Simulation summary

When a (010)-oriented surface of frohbergite (iron ditelluride) (18.8 Å film) is calculated with r2SCAN (remark: doubtful), the density of states within about 0.2 eV of the Fermi level is 0.316 states/eV per atom.